Computed values

Q: What does DFT-PBEsol give for the scandium titanium silicide ScTi₂Si₂ (space group P4/mbm)?
A: The room-temperature resistivity is 53.7 μΩ-cm.